Computed values

Compound  Symmetry  Method  Remark  E_f [eV per atom]
V2Pt2S6TeSe  Cm  HSE06  doubtful: it includes the strain energy of another functional's geometry  -0.65
CdScSbS  R3m  WC  doubtful: it includes the strain energy of another functional's geometry  -0.57
Sr4PBiS  I4mm  PBEsol  -  -1.15
Na2SnS2Te  Imm2  HSE06  -  -0.83
NaSbTe2  R3m  WC  doubtful: it includes the strain energy of another functional's geometry  -0.42
Mg2Lu3In  Cmmm  MACE-MPA-0 (machine-learned potential)  -  -0.20
TiIrGa5  P4/mmm  PET-OMat-S (machine-learned potential)  -  -0.37
HgCd6S3Se4  R3m  PET-OMAD-S (machine-learned potential)  -  -0.43